We ran ωB97M-V/C-PCM//B3LYP-D4 on Ge-O bond breaking in the cluster Ge(GeH$_3$)(OH)$_2$-OGeH$_3$, modelling the native oxide of germanium, by HF in aqueous solution (with 3 extra explicit water molecules and 1 M etchant, via an associative route other than the lowest route identified) (remark: this method missed its lab check) and found that its Gibbs energy of activation at 25 °C taken as the largest increase from the reactants or any preceding minimum is 61.1 kJ/mol.
We ran LC-ωPBE-D3(BJ)/SMD//B3LYP-D4 on Si–N hydrolysis at SiF$_2$-NH in cyclic SiF$_2$NH(SiH$_2$NH)$_3$ (silicon nitride cluster model, aq, H$_3$PO$_4$-assisted) (with 3 extra explicit water molecules and 1 M etchant, via an associative route other than the lowest route identified) (remark: this method missed its lab check; ωB97M-V's Si-N barriers are far below those from measured etch rates) and found that its Gibbs energy of activation at 25 °C taken as the largest increase from the reactants or any preceding minimum is 43.0 kJ/mol.
We ran r2SCAN-D4/SMD//B3LYP-D4 on the aqueous cleavage of the Si-B bond of Si(OH)3-BH3⁻ (a cluster model of boron-doped silicon) by F⁻ (3 further explicit waters, etchant at 1 mol/L, a second alternative to the lowest path found, dissociative path) (remark: this method missed its lab check; continuum solvation is poor at so high a charge) and found that its Gibbs energy of activation at 25 °C taken as the largest increase from the reactants or any preceding minimum is 131.7 kJ/mol.
We ran ωB97M-V/SMD//B3LYP-D4 on the aqueous cleavage of the Si-N bond of Si(NH2)(OH)2-NH2 (a cluster model of silicon nitride) by H2F3⁻ (3 further explicit waters, etchant at 1 mol/L, an alternative to the lowest path found, associative path) (remark: this method missed its lab check; ωB97M-V's Si-N barriers are far below those from measured etch rates) and found that its Gibbs energy of activation at 25 °C taken as the largest increase from the reactants or any preceding minimum is 33.3 kJ/mol.
When hydrolytic Si–N scission mediated by aqueous H$_3$PO$_4$ in a Si(NH$_2$)$_2$F-NH$_2$ cluster representing silicon nitride (with 3 extra explicit water molecules and 1 M etchant, via an associative route other than the lowest route identified) is calculated with r2SCAN-D4/SMD//B3LYP-D4 (remark: this method missed its lab check; ωB97M-V's Si-N barriers are far below those from measured etch rates), the Gibbs energy of activation at 25 °C taken as the largest increase from the reactants or any preceding minimum is 51.6 kJ/mol.
We ran ωB97M-V/SMD//B3LYP-D4 on Si–N bond scission in aqueous Si(OH)$_3$-NHSi(CH$_3$)$_3$, a molecular model of SiCN, by H2O with the aid of H$_3$PO$_4$ (3 extra explicit H2O, [etchant] = 1 M, associative pathway) (remark: this method missed its lab check; ωB97M-V's Si-N barriers are far below those from measured etch rates) and found that its Gibbs energy of activation at 25 °C taken as the largest increase from the reactants or any preceding minimum is 31.0 kJ/mol, its log10 of the pseudo-first-order Eyring rate constant per bond in s⁻¹ at 25 °C and 1 mol/L etchant is 7.4 and its log10 k$_{Eyring}$ (second order, per bond, k in L mol⁻¹ s⁻¹, dilute limit, 25 °C) is 7.7.
When the W-O hydrolysis step in acidic wet etching of WO$_3$ (modeled by the WO$_2$(OH)-OWO$_2$OH cluster) with aqueous H$_3$O⁺ (2 more waters included explicitly, 1 mol dm⁻³ etchant, proceeds by hydrolysis) is calculated with PBE0-D3(BJ)/SMD//B3LYP-D4 (remark: this method missed its lab check; rough, as its top isn't a saddle; the metal has fewer neighbors than in many solids, so may react far more easily than its film; the metal may hold too few waters; ωB97M-V's barriers on metals are below measured ones; forms with a further bridge, which can be much lower, were left out), the Gibbs energy of activation at 25 °C taken as the largest increase from the reactants or any preceding minimum is 31.6 kJ/mol and the log10 of the pseudo-first-order Eyring rate constant per bond in s⁻¹ at 25 °C and 1 mol/L etchant is 7.3.
When the aqueous oxidation of the Si-H bond of Si-H at a corner of a ten-atom cage cut from silicon and capped with H, as on a (111) face (a cluster model of silicon) by ClO⁻ (multistep oxidation in 1 M etchant with 3 extra explicit solvent waters) is calculated with r2SCAN-D4/SMD//B3LYP-D4 (remark: this method missed its lab check; only the oxidant's O transfer was searched, and its Cl transfer may be much faster), the Gibbs energy of activation at 25 °C taken as the largest increase from the reactants or any preceding minimum is 55.4 kJ/mol and the log10 of the pseudo-first-order Eyring rate constant per bond in s⁻¹ at 25 °C and 1 mol/L etchant is 3.1.
We ran LC-ωPBE-D3(BJ)/SMD//B3LYP-D4 on the aqueous cleavage of the Si-O bond of SiF3-OTi(OH)3 (a cluster model of a silicate of Ti) by F⁻ (3 further explicit waters, etchant at 1 mol/L, associative path) (remark: this method missed its lab check; the metal has fewer neighbors than in many solids, so may react far more easily than its film; the metal may hold too few waters; forms with a further bridge, which can be much lower, were left out) and found that its Gibbs energy of activation at 25 °C taken as the largest increase from the reactants or any preceding minimum is 48.3 kJ/mol and its log10 of the pseudo-first-order Eyring rate constant per bond in s⁻¹ at 25 °C and 1 mol/L etchant is 4.3.
When Si–O bond cleavage in Si(OH)$_3$-OH by H2O in the aqueous phase (1 extra explicit H2O, pure water with no added etchant, stepwise via adduct) is calculated with DLPNO-CCSD(T)/CBS//B3LYP-D4 plus ωB97M-V/SMD solvation (remark: this method missed its lab check), the Gibbs energy of activation at 25 °C taken as the largest increase from the reactants or any preceding minimum is 115.0 kJ/mol and the base-10 logarithm of the per-bond Eyring rate (s⁻¹) in neat water at 25 °C is -7.4.
When the aqueous cleavage of the Ge-Si bond of GeH2-Si on an edge of a ten-atom cage cut from silicon and capped with H, as on a (100) face, with Si elsewhere (a cluster model of SiGe) by OH⁻ (3 further explicit waters, etchant at 1 mol/L, direct path with no adduct) is calculated with ωB97M-V/SMD//B3LYP-D4 (remark: this method missed its lab check; ωB97M-V's barriers for Ge and SiGe are far above those from measured etch rates), the Gibbs energy of activation at 25 °C taken as the largest increase from the reactants or any preceding minimum is 116.3 kJ/mol, the log10 of the pseudo-first-order Eyring rate constant per bond in s⁻¹ at 25 °C and 1 mol/L etchant is -7.6 and the log10 k$_{Eyring}$ (second order, per bond, k in L mol⁻¹ s⁻¹, dilute limit, 25 °C) is -7.6.
We ran LC-ωPBE-D3(BJ)/SMD//B3LYP-D4 on the aqueous cleavage of the Si-N bond of SiCl(OH)2-NHSiH3 (a cluster model of nitride with leftover Cl) by HF with HCl (3 further explicit waters, etchant at 1 mol/L, its parts already together, associative path) (remark: this method missed its lab check; ωB97M-V's Si-N barriers are far below those from measured etch rates) and found that its Gibbs energy of activation at 25 °C taken as the largest increase from the reactants or any preceding minimum is 43.7 kJ/mol and its base-10 logarithm of the per-bond Eyring rate in s⁻¹ at 25 °C and a pre-associated etchant concentration of 1 mol L⁻¹ is 5.1.
We ran r2SCAN-D4/SMD//B3LYP-D4 on the aqueous oxidation of the Ge-Si bond of Ge(SiH3)(OH)F-SiH3 (a cluster model of SiGe) by HO2⁻ (3 further explicit waters, etchant at 1 mol/L, an alternative to the lowest path found, multistep oxidation) (remark: this method missed its lab check; rough, as a constrained structure stands in for a saddle; ωB97M-V's barriers for Ge and SiGe are far above those from measured etch rates) and found that its Gibbs energy of activation at 25 °C taken as the largest increase from the reactants or any preceding minimum is 35.7 kJ/mol.
We ran r2SCAN-D4/SMD//B3LYP-D4 on the aqueous oxidation of the Ga-P bond of Ga(OH)2(H2O)-PH2 (a cluster model of GaP) by H2O2 (6 further explicit waters, etchant at 1 mol/L, multistep oxidation) (remark: this method missed its lab check; the metal has fewer neighbors than in many solids, so may react far more easily than its film; the metal may hold too few waters; ωB97M-V's barriers on metals are below measured ones) and found that its Gibbs energy of activation at 25 °C taken as the largest increase from the reactants or any preceding minimum is 58.0 kJ/mol and its log10 of the pseudo-first-order Eyring rate constant per bond in s⁻¹ at 25 °C and 1 mol/L etchant is 2.6.
When the splitting of Si(OSiH$_3$)$_3$-OSiH$_3$ (model cluster for SiO$_2$) at its Si–O bond by the OH⁻ anion together with the N(CH$_3$)$_4$⁺ cation in aqueous medium (3 additional explicit water molecules, 1 M preassociated etchant, associative pathway) is calculated with PBE0-D3(BJ)/SMD//B3LYP-D4 (remark: this method missed its lab check), the Gibbs energy of activation at 25 °C taken as the largest increase from the reactants or any preceding minimum is 56.1 kJ/mol and the base-10 logarithm of the per-bond Eyring rate in s⁻¹ at 25 °C and a pre-associated etchant concentration of 1 mol L⁻¹ is 3.0.
We ran LC-ωPBE-D3(BJ)/SMD//B3LYP-D4 on the aqueous cleavage of the Si-O bond of Si(OSiH3)(OH)2-OSiH3 (a cluster model of SiO2) by H2O2 (keeping its O-O bond) (3 further explicit waters, etchant at 1 mol/L, an alternative to the lowest path found, associative path) (remark: this method missed its lab check) and found that its Gibbs energy of activation at 25 °C taken as the largest increase from the reactants or any preceding minimum is 87.7 kJ/mol.
When Ta-N bond breaking at the oxidized surface of tantalum nitride (modeled by the cluster TaO(OH)$_2$-NHTaO(OH)$_2$) by an aqueous F⁻ etchant (microsolvated by 3 extra waters, 1 mol/L etchant, metal binds the entering ligand first) is calculated with ωB97M-V/C-PCM//B3LYP-D4 (remark: this method missed its lab check; the metal has fewer neighbors than in many solids, so may react far more easily than its film; the metal may hold too few waters; ωB97M-V's barriers on metals are below measured ones; forms with a further bridge, which can be much lower, were left out), the Gibbs energy of activation at 25 °C taken as the largest increase from the reactants or any preceding minimum is 42.8 kJ/mol and the log10 of the pseudo-first-order Eyring rate constant per bond in s⁻¹ at 25 °C and 1 mol/L etchant is 5.3.
When the reaction of the OH⁻ anion with Si(OSiH$_3$)F$_2$–OSiH$_3$ (model compound for SiO$_2$) that cleaves the Si–O linkage in water (2 extra explicit H2O, [etchant] = 1 M, associative pathway) is calculated with ωB97M-V/SMD//B3LYP-D4 (remark: this method missed its lab check), the Gibbs energy of activation at 25 °C taken as the largest increase from the reactants or any preceding minimum is 60.7 kJ/mol and the log10 of the pseudo-first-order Eyring rate constant per bond in s⁻¹ at 25 °C and 1 mol/L etchant is 2.2.
When the aqueous cleavage of the Si-Si bond of SiH2(OH)-SiH3 (a cluster model of silicon) by HF2⁻ with NH4⁺ (3 further explicit waters, etchant at 1 mol/L, its parts already together, an alternative to the lowest path found, associative path) is calculated with DLPNO-CCSD(T)/CBS//B3LYP-D4 plus ωB97M-V/SMD solvation (remark: this method missed its lab check), the Gibbs energy of activation at 25 °C taken as the largest increase from the reactants or any preceding minimum is 80.8 kJ/mol.
When the aqueous oxidation of the Si-Si bond of SiH-Si under the dimer of a nine-atom cage cut from Si(100) and capped with H (a cluster model of silicon) by peracetic acid (3 further explicit waters, etchant at 1 mol/L, multistep oxidation) is calculated with LC-ωPBE-D3(BJ)/SMD//B3LYP-D4 (remark: this method missed its lab check), the Gibbs energy of activation at 25 °C taken as the largest increase from the reactants or any preceding minimum is 128.9 kJ/mol and the log10 of the pseudo-first-order Eyring rate constant per bond in s⁻¹ at 25 °C and 1 mol/L etchant is -9.8.
When the reaction in water in which HF, acting with H$_3$PO$_4$, cleaves the Si–O bond of a Si(OSiH$_3$)$_2$(OH)-OH cluster used to model SiO$_2$ (3 additional explicit water molecules, 1 M preassociated etchant, associative pathway) is calculated with LC-ωPBE-D3(BJ)/SMD//B3LYP-D4 (remark: this method missed its lab check), the Gibbs energy of activation at 25 °C taken as the largest increase from the reactants or any preceding minimum is 63.2 kJ/mol and the base-10 logarithm of the per-bond Eyring rate in s⁻¹ at 25 °C and a pre-associated etchant concentration of 1 mol L⁻¹ is 1.7.
When Zn-O bond cleavage in Zn(OH)(H$_2$O)$_2$-OIn(OH)$_2$(H$_2$O) (a cluster model for In, Ga, Zn or Sn oxides such as IGZO or ITO) by aqueous HCl (3 additional explicit water molecules, 1 M preassociated etchant, incoming ligand binds to the metal first) is calculated with ωB97M-V/SMD//B3LYP-D4 (remark: this method missed its lab check; the metal has fewer neighbors than in many solids, so may react far more easily than its film; the metal may hold too few waters; ωB97M-V's barriers on metals are below measured ones; forms with a further bridge, which can be much lower, were left out), the Gibbs energy of activation at 25 °C taken as the largest increase from the reactants or any preceding minimum is 41.3 kJ/mol and the base-10 logarithm of the per-bond Eyring rate in s⁻¹ at 25 °C and a pre-associated etchant concentration of 1 mol L⁻¹ is 5.6.
When the Si-C hydrolysis step in acidic wet etching of low-k OSG (modeled by the Si(OH)$_3$-CH$_3$ cluster) with aqueous H$_3$O⁺ (2 more H2O in the explicit shell, etchant at 1 mol/L, alternative route, not the lowest found, dissociative (bond breaks first)) is calculated with r2SCAN-D4/SMD//B3LYP-D4 (remark: this method missed its lab check; probably too high, as the hydronium must stay beside the bond), the Gibbs energy of activation at 25 °C taken as the largest increase from the reactants or any preceding minimum is 154.3 kJ/mol.
We ran ωB97M-V/SMD//B3LYP-D4 on the aqueous cleavage of the Si-O bond of Si(NH2)(OH)2-OSiH3 (a cluster model of silicon oxynitride) by two HF (3 further explicit waters, etchant at 1 mol/L, its parts already together, an alternative to the lowest path found, associative path) (remark: this method missed its lab check) and found that its Gibbs energy of activation at 25 °C taken as the largest increase from the reactants or any preceding minimum is 41.9 kJ/mol.
When In–N bond cleavage in InF$_2$(H$_2$O)-NHIn(OH)$_2$(H$_2$O) (a cluster model of InN) by HCl in aqueous solution (3 additional explicit water molecules, 1 M preassociated etchant, incoming ligand binds to the metal first) is calculated with LC-ωPBE-D3(BJ)/SMD//B3LYP-D4 (remark: this method missed its lab check; the metal has fewer neighbors than in many solids, so may react far more easily than its film; the metal may hold too few waters; ωB97M-V's barriers on metals are below measured ones; forms with a further bridge, which can be much lower, were left out), the Gibbs energy of activation at 25 °C taken as the largest increase from the reactants or any preceding minimum is 76.5 kJ/mol and the base-10 logarithm of the per-bond Eyring rate in s⁻¹ at 25 °C and a pre-associated etchant concentration of 1 mol L⁻¹ is -0.6.
We ran PBE0-D3(BJ)/SMD//B3LYP-D4 on Si–N bond cleavage in SiH(OH)$_2$-NHSiH$_3$ (a silicon nitride cluster model) by HF$_2$⁻ with NH$_4$⁺ in aqueous solution (extra explicit H2O: 3, etchant: 1 mol/L, preassociated, mechanism: associative, path: alternative to lowest found) (remark: this method missed its lab check; ωB97M-V's Si-N barriers are far below those from measured etch rates) and found that its Gibbs energy of activation at 25 °C taken as the largest increase from the reactants or any preceding minimum is 51.8 kJ/mol.
We ran ωB97M-V/C-PCM//B3LYP-D4 on Si(OH)$_3$–OSi(OH)$_3$ + H2O (aqueous Si–O cleavage, SiO$_2$ cluster model) (microsolvated by 6 additional waters, in pure water, associative channel) (remark: this method missed its lab check) and found that its Gibbs energy of activation at 25 °C taken as the largest increase from the reactants or any preceding minimum is 85.8 kJ/mol and its base-10 logarithm of the per-bond Eyring rate (s⁻¹) in neat water at 25 °C is -2.2.
When Si–O bond cleavage in Si(OH)$_2$F-OSi(OH)$_3$ (a cluster model of SiO$_2$) by H$_3$PO$_4$ in aqueous solution (1 extra explicit H2O, etchant concentration 1 mol/L, stepwise via adduct) is calculated with ωB97M-V/SMD//B3LYP-D4 (remark: this method missed its lab check), the Gibbs energy of activation at 25 °C taken as the largest increase from the reactants or any preceding minimum is 51.0 kJ/mol, the log10 of the pseudo-first-order Eyring rate constant per bond in s⁻¹ at 25 °C and 1 mol/L etchant is 3.9 and the log10 k$_{Eyring}$ (second order, per bond, k in L mol⁻¹ s⁻¹, dilute limit, 25 °C) is 3.9.
When the oxidation of the Ge–Si bond in Ge(SiH$_3$)$_3$-SiH$_3$ (a cluster model of SiGe) by aqueous H$_2$O$_2$ in the presence of HCl (3 extra waters included explicitly, relative to the preassociated etchant at 1 M, single-step oxidation path) is calculated with LC-ωPBE-D3(BJ)/SMD//B3LYP-D4 (remark: this method missed its lab check; ωB97M-V's barriers for Ge and SiGe are far above those from measured etch rates), the Gibbs energy of activation at 25 °C taken as the largest increase from the reactants or any preceding minimum is 160.4 kJ/mol and the base-10 logarithm of the per-bond Eyring rate in s⁻¹ at 25 °C and a pre-associated etchant concentration of 1 mol L⁻¹ is -15.3.
We ran ωB97M-V/C-PCM//B3LYP-D4 on the aqueous cleavage of the Ge-O bond of Ge(OH)F2-OSiH3 (a cluster model of SiGe's oxide) by water (3 further explicit waters, in pure water, associative path) (remark: this method missed its lab check) and found that its activation free energy at 25 °C (largest rise from the reactants or any earlier minimum, on or off the pathway) is 29.5 kJ/mol and its base-10 logarithm of the per-bond Eyring rate (s⁻¹) in neat water at 25 °C is 7.6.
We ran LC-ωPBE-D3(BJ)/SMD//B3LYP-D4 on the aqueous oxidation of the Ga-As bond of GaCl2(H2O)-AsH2 (a cluster model of GaAs) by Br2 (3 further explicit waters, etchant at 1 mol/L, multistep oxidation) (remark: this method missed its lab check; the metal has fewer neighbors than in many solids, so may react far more easily than its film; the metal may hold too few waters; ωB97M-V's barriers on metals are below measured ones) and found that its Gibbs energy of activation at 25 °C taken as the largest increase from the reactants or any preceding minimum is 1.3 kJ/mol and its log10 of the pseudo-first-order Eyring rate constant per bond in s⁻¹ at 25 °C and 1 mol/L etchant is 12.6.
We ran PBE0-D3(BJ)/SMD//B3LYP-D4 on the reaction of the OH⁻ anion with In(OH)$_2$(H$_2$O)–PH$_2$ (model compound for InP) that cleaves the In–P linkage in water (hydrolysis, alternative to the lowest path located, +4 explicit H2O, 1 M etchant) (remark: this method missed its lab check; the metal has fewer neighbors than in many solids, so may react far more easily than its film; the metal may hold too few waters; ωB97M-V's barriers on metals are below measured ones) and found that its Gibbs energy of activation at 25 °C taken as the largest increase from the reactants or any preceding minimum is 107.0 kJ/mol.